{"formula": "ScHfZn2 (110) surface", "sg": "Fm-3m", "case": "thickness t = 6.9 Å", "xc": "HSE", "theoretical band gap [eV]": 0.0}
{"formula": "Mg6Pd2Zn", "sg": "P-3m1", "case": "(11-20) surface, 4.6 Å film", "xc": "r²SCAN", "work function [eV]": 3.5}
{"formula": "Cr3Si-type Nb3Pt", "case": "nickel-on-platinum substitution, 1/8 substitution", "xc": "r²SCAN", "density of states within about 0.4 eV of the Fermi level [states/eV per atom]": 1.049}
{"formula": "Ca3InNSb2", "sg": "Immm", "case": "neutral antimony on the indium site, 35-atom supercell, referenced to the pure elements", "xc": "HSE", "remark": "doubtful: it includes the strain energy of another functional's geometry", "formation energy [eV]": 0.6}
{"formula": "Cs2LiIrBr6", "sg": "P-3m1", "xc": "DFT-LDA", "lowest optical phonon at the zone centre (negative if imaginary) [cm⁻¹]": 45.76}
{"formula": "Sr3FeN3", "sg": "P6_3/m", "xc": "r²SCAN", "density of states within about 0.4 eV of the Fermi level [states/eV per atom]": 0.212, "largest spin moment on one atom [μB]": 1.784}
{"formula": "Mg4AuSn", "sg": "R-3m", "case": "neutral Au interstitial, 24-atom cell", "xc": "HSE", "density of states within about 0.4 eV of the Fermi level [states/eV per atom]": 0.307}
{"formula": "Pd5BiSe", "sg": "P4/mmm", "xc": "GGA-PBEsol", "density of states within about 0.4 eV of the Fermi level [states/eV per atom]": 0.612}
{"formula": "RhPt2Pd8", "sg": "C2/m", "xc": "PET-OMat-S (machine-learned potential)", "formation energy [eV/atom]": 0.0}
{"formula": "CaCoSi (100) surface", "sg": "P4/nmm", "case": "thickness t = 17.4 Å", "xc": "r²SCAN", "mean distance to the nearest neighbour [Å]": 2.454, "distance between the film's outermost nuclei [Å]": 16.11, "shortest distance between two atoms [Å]": 2.176}
{"formula": "LaRhSi (001) surface", "sg": "P2_13", "case": "thickness t = 9.5 Å", "xc": "r²SCAN+D3(BJ)+SOC", "work function [eV]": 3.2}
{"formula": "RbAgF2", "sg": "R-3m", "xc": "DFT-LDA", "theoretical band gap [eV]": 2.6}
{"formula": "SrIrNiZn", "sg": "R3m", "xc": "GAM", "density of states within about 0.2 eV of the Fermi level [states/eV per atom]": 0.567, "mean Fermi velocity [10⁵ m/s]": 3.570}
{"formula": "Zr5TaC2N4", "sg": "P-6m2", "case": "neutral tantalum vacancy defect, 48 atoms per supercell", "xc": "r²SCAN-L", "density of states within about 0.4 eV of the Fermi level [states/eV per atom]": 0.264}
{"formula": "MgHg4SeTe4 (100) surface", "sg": "Imm2", "case": "thickness t = 6.8 Å", "xc": "GGA-PBEsol", "electron affinity [eV]": 4.1}
{"formula": "PtTeCl2", "sg": "P-1", "case": "nanosheet, number of layers: 1", "xc": "r²SCAN+rVV10", "ionization potential [eV]": 7.2}
{"formula": "Nb4C2SiGe (11-20) surface", "sg": "P-6m2", "case": "thickness t = 4.8 Å", "xc": "HISS", "work function [eV]": 4.1}
{"formula": "Y5GaAl4", "sg": "P4/mmm", "xc": "MACE-MPA-0 (machine-learned potential)", "shear modulus (Hill average) [GPa]": 35.89, "Young's modulus (Hill average) [GPa]": 90.72, "elastic constant C11 [GPa]": 90.48, "elastic constant C12 [GPa]": 50.69, "elastic constant C13 [GPa]": 51.34, "elastic constant C33 [GPa]": 88.70}
{"formula": "MnNi3", "sg": "R-3m", "case": "(0001) surface, 4.0 Å film", "xc": "GGA-PBEsol", "mean distance to the nearest neighbour [Å]": 2.416, "distance between the film's outermost nuclei [Å]": 2.207, "shortest distance between two atoms [Å]": 2.394}
{"formula": "Sr3CoIrO6", "sg": "R-3c", "case": "neutral cobalt vacancy defect, 44 atoms per supercell", "xc": "r²SCAN", "remark": "doubtful: the run may have ended in a false, metastable or unconverged electronic or spin state", "density of states within about 0.4 eV of the Fermi level [states/eV per atom]": 0.377, "spin polarisation near the Fermi level [%]": -83.03, "net spin moment of the cell [μB]": 15, "largest spin moment on one atom [μB]": 2.749}
{"formula": "Ti5CrRh4", "sg": "P4/mmm", "xc": "PET-OMat-S (machine-learned potential)", "formation energy [eV/atom]": -0.6}
{"formula": "Sc6Cu5Zn (010) surface", "sg": "Cmmm", "case": "thickness t = 6.8 Å", "xc": "r²SCAN", "work function [eV]": 3.6}
{"formula": "La4Au3Pb", "sg": "Pmm2", "xc": "r²SCAN", "volume [Å³/atom]": 29}
{"formula": "Cu2Ge", "sg": "P4/nmm", "xc": "HISS", "theoretical band gap [eV]": 0.0}
{"formula": "Li2TlMnBr6 (100) surface", "sg": "P-1", "case": "thickness t = 20.8 Å", "xc": "r²SCAN", "work function [eV]": 6.1}
{"formula": "IrNiSe4", "sg": "C2/m", "case": "nanosheet, layer count 2", "xc": "rev-vdW-DF2", "density of states within about 0.2 eV of the Fermi level [states/eV per atom]": 0.616}
{"formula": "TaCo2NiSi5", "sg": "P3m1", "xc": "BLYP", "density of states within about 0.2 eV of the Fermi level [states/eV per atom]": 0.215}
{"formula": "ICl", "sg": "Cm", "case": "neutral iodine vacancy defect (next to 1 Cl and 1 I), 32 atoms per supercell", "xc": "EV93", "net spin moment of the cell [μB]": 0.999, "largest spin moment on one atom [μB]": 0.145}
{"formula": "RhAl5", "sg": "I4/mcm", "case": "neutral aluminum vacancy defect (9-fold site), Al-rich limit, 48-atom supercell", "xc": "r²SCAN", "formation energy [eV]": 1.4}
{"formula": "Zr5MnSb3", "sg": "P6_3/mcm", "case": "titanium-on-zirconium substitution (8-fold site), 1/20 substitution", "xc": "r²SCAN+rVV10", "density of states within about 0.4 eV of the Fermi level [states/eV per atom]": 0.669, "spin polarisation near the Fermi level [%]": -6.98, "largest spin moment on one atom [μB]": 3.262}
{"formula": "MgLa2MnO6", "sg": "R-3", "case": "copper-on-magnesium substitution, 1/4 substitution", "xc": "DFT-LDA", "remark": "doubtful: it includes the strain energy of another functional's geometry", "substitution energy [eV]": 4.6}
{"formula": "Mg2HgZnS4 (100) surface", "sg": "I-42m", "case": "thickness t = 8.5 Å", "xc": "GGA-PBEsol", "theoretical smallest direct gap [eV]": 1.539}